Calculated properties

According to r²SCAN, the (010) face of La2ScAlO6 in P21/c, No. 14 has an E_surf of 1.37 J m⁻². At the r²SCAN+D4 level, the (1-10) surface of Bi4As4O11S in P1 (remark: perhaps lowered by a distortion) shows an E_surf of 0.48 J m⁻². According to r²SCAN, the (21-30) surface of PtPb in P63/mmc has an E_surf of 0.77 J m⁻². According to r²SCAN, the (103) face of NbMoSi4 in P4/mmm, No. 123 has an E_surf of 2.14 J m⁻². At the r²SCAN+rVV10 level, the (02-21) face of Bi9Sb4As3 in R-3m, No. 166 shows an E_surf of 0.36 J m⁻². At the r²SCAN+rVV10 level, the (10-11) face of W2B3 in R-3m, No. 166 shows an E_surf of 3.29 J m⁻². According to r²SCAN, the (211) surface of Y11Fe12C18 in I-43m has an E_surf of 1.98 J m⁻². At the r²SCAN+rVV10 level, the (10-11) surface of KBa6Ag3Te14 in P63/mcm (remark: may be polar) shows an E_surf of 0.55 J m⁻². According to r²SCAN+rVV10, the (001) face of BeInAlSiAs4 in I-4, No. 82 (remark: may be polar) has an E_surf of 1.26 J m⁻². At the r²SCAN+rVV10 level, the (11-1) surface of Ti2Ta2Ga5Sb3 in P2 shows an E_surf of 1.49 J m⁻². At the r²SCAN level, the (001) surface of CsLiWO4 in I-4 (remark: perhaps lowered by a distortion) shows an E_surf of 0.36 J m⁻². According to r²SCAN+rVV10, the (10-1) face of ordered Hf0.25Ti0.75O2 in Cm, No. 8 has an E_surf of 0.97 J m⁻². At the r²SCAN+rVV10 level, the (0001) face of TlTmTe2 in R-3m, No. 166 shows an E_surf of 0.32 J m⁻². According to r²SCAN+rVV10, the (01-13) face of Mg2ScS3 in P-3m1, No. 164 has an E_surf of 0.83 J m⁻². According to r²SCAN+rVV10, the (11-26) face of RbCu3Se2 in R-3m, No. 166 (remark: perhaps lowered by a distortion) has an E_surf of 0.26 J m⁻². According to r²SCAN, the (311) face of spinel MgIn2O4 in Fd-3m, No. 227 (remark: may be polar) has an E_surf of 1.50 J m⁻². According to r²SCAN+rVV10, the (110) face of CdSb2 in I4122, No. 98 (remark: may be polar) has an E_surf of 0.72 J m⁻². At the r²SCAN level, the (001) face of Na5(CN2)2(N3) in I4/mmm, No. 139 shows an E_surf of 0.55 J m⁻². According to r²SCAN, the (11-20) face of BaHg5 in P6/mmm, No. 191 has an E_surf of 0.28 J m⁻². At the r²SCAN level, the (110) face of LiZn2GaO4 in I-42m, No. 121 shows an E_surf of 1.30 J m⁻². At the r²SCAN level, the (110) surface of Al2GeS in I-42d shows an E_surf of 0.77 J m⁻². According to r²SCAN, the (11-20) face of BeAl2Ta2O9 in R-3c, No. 167 has an E_surf of 1.51 J m⁻². At the r²SCAN level, the (100) face of TiRhPt6BeSi in Imm2, No. 44 shows an E_surf of 2.25 J m⁻². At the r²SCAN level, the (211) face of Hf4O5N2 in I4cm, No. 108 (remark: may be polar) shows an E_surf of 1.89 J m⁻². According to r²SCAN+rVV10, the (111) face of Au3TaTe4 in P-43m, No. 215 has an E_surf of 0.52 J m⁻². At the r²SCAN level, the (10-13) face of ScTiB4 in P6/mmm, No. 191 shows an E_surf of 3.15 J m⁻². At the r²SCAN level, the (110) surface of TaV2O4F2 in P42/mnm shows an E_surf of 0.88 J m⁻². According to GGA-PBEsol, the (01-12) face of Ba3Y4O9 in R3, No. 146 has an E_surf of 0.89 J m⁻². According to r²SCAN, the (111) face of PbBi12O20 sillenite (remark: may be polar) has an E_surf of 0.58 J m⁻². According to r²SCAN, the (100) face of Sc6Ag5 in Immm, No. 71 has an E_surf of 1.21 J m⁻². According to r²SCAN+rVV10, the (100) face of Cs2ZnSnS4 in C2/c, No. 15 has an E_surf of 0.37 J m⁻². At the r²SCAN+rVV10 level, the (101) face of Zn2AuAlTe4 in I-42m, No. 121 (remark: perhaps lowered by a distortion) shows an E_surf of 0.43 J m⁻².